Computed values

Ni2Mn3Cr(PO4)6 (P1) by r²SCAN+U → site moments (Cr) -2.38 μB
Cs2PuS3 (P21/m) by r²SCAN+rVV10 → site moments (Pu) 4.00 μB
Fe8Hf3Nb (R3m) by DFT (r2SCAN) → site moments (Nb) -0.84 μB
C7H11NNiO8 (P-1) by r²SCAN+U+rVV10 → site moments (N) 0.03 μB
Fe3MnO12Sr4 (Im-3m) by r²SCAN+U → site moments (Mn) 2.89 μB, site moments (Fe) 3.48 μB
O2Sc4Sn3Y2 (I4/mmm) by DFT (r2SCAN) → site moments (Y) 0.04 μB, site moments (Sc) 0.04 μB
Al8CeFe4 (I4/mmm) by DFT (r2SCAN) → site moments (Ce) 0.29 μB
Ac2CeRb3Se6 (C2/m) by r²SCAN+rVV10 → site moments (Ce) 1.02 μB
Br5FRb2U (Cm) by r²SCAN+U → site moments (U) 1.61 μB
As2Li3Np (P-3m1) by DFT (r2SCAN) → site moments (Np) 3.74 μB, site moments (As) -0.06 μB
CeK2PaSe4 (P2/m) by r²SCAN+rVV10 → site moments (Ce) 1.12 μB, site moments (Pa) 1.38 μB
Br6CaKPu (P-31c) by r²SCAN+U → site moments (Pu) 4.81 μB
AsCeNpO (P21) by r²SCAN+rVV10 → site moments (Ce) 1.03 μB, site moments (Np) 3.24 μB
PtCrSnO6 (P42nm) by DFT (r2SCAN) → site moments (Pt) -0.05 μB, site moments (Cr) 1.85 μB
I6NiTl2 (C2/m) by r²SCAN+U+rVV10 → site moments (Ni) 1.13 μB
AlCo4 (I4/m) by DFT (r2SCAN) → site moments (Co) 1.73 μB, site moments (Al) -0.06 μB
AuFeMn2N (P4/mmm) by DFT (r2SCAN) → site moments (Mn) 3.28 μB, site moments (Fe) 2.43 μB, site moments (Au) 0.09 μB, site moments (N) -0.04 μB
F6MoNa (C2/m) by r²SCAN+U → site moments (Mo) 0.53 μB
Ac2Rb3S6U (C2/m) by r²SCAN+rVV10 → site moments (U) 2.67 μB
Ba3CrO9Sb2 (P-3m1) by r²SCAN+U → site moments (Cr) 2.71 μB, site moments (Sb) 0.03 μB
AuNi4Sc (F-43m) by DFT (r2SCAN) → site moments (Sc) -0.10 μB, site moments (Ni) 0.38 μB
Eu3LaSi4 (Pmm2) by DFT (r2SCAN) → site moments (La) 0.16 μB
CrCuF6 (R-3) by r²SCAN+U → site moments (Cu) -1.12 μB, site moments (Cr) 2.18 μB, site moments (F) -0.09 μB
Br8Cu2NiRb3 (P21/m) by r²SCAN+U+rVV10 → site moments (Ni) 1.56 μB
AlNi14Ta (P4/mmm) by DFT (r2SCAN) → site moments (Ta) -0.10 μB
Fe2Pd5Pt4 (P2/m) by DFT (r2SCAN) → site moments (Fe) 3.37 μB
Co4FeNi4 (I4/mmm) by DFT (r2SCAN) → site moments (Fe) 2.97 μB, site moments (Co) 1.95 μB, site moments (Ni) 0.71 μB
Br8SrTl2U (P-1) by r²SCAN+U → site moments (U) 1.96 μB
As2Co2O8Ra (R-3) by r²SCAN+U → site moments (Co) 2.62 μB
KMnP2Se7 (P1) by r²SCAN+rVV10 → site moments (Mn) 3.83 μB
CuFe2Pt (P4/mmm) by DFT (r2SCAN) → site moments (Fe) 3.10 μB, site moments (Pt) 0.36 μB, site moments (Cu) 0.13 μB
Cr2Fe3Rh4 (C2/m) by DFT (r2SCAN) → site moments (Cr) -2.92 μB